Simulation summary

compound  symmetry  functional  theoretical band-gap energy [eV]
triclinic FeKRbO3  P-1  DFT-HSE06  2.5